DFT results

formula, symmetry, case, functional, result
Na2WO4, I4_1/amd, "Nb substituting for W (Nb_{W}), 1 out of 4", r²SCAN, lattice constant a 6.437 Å; lattice constant c 9.124 Å; mean distance from the doped site to its 4 nearest neighbours 1.855 Å; change in volume per atom 0.928 %
Ta6S11Br, P31m, close pair, rVV10, density of states within about 0.4 eV of the Fermi level 0.558 states/eV per atom